MACE-MPA-0 (machine-learned potential) run on MnNi3Cu3 [No. 107] finished: mean atomic volume = 12 A^3/atom
LDA run on CTe2 (carbon ditelluride) [No. 64], at 2 GPa (remark: doubtful: it includes the strain energy of another functional's geometry) finished: enthalpy with the P42/mnm phase taken as zero = -71.86 meV atom⁻¹
GGA-PBEsol run on PtFeNi4 [Pmmm] finished: net magnetization = 0.9 Bohr magnetons per atom
PET-MAD-S 1.6 (machine-learned potential) run on CsRb3P2Cl10 [No. 25] finished: mean atomic volume = 31 A^3/atom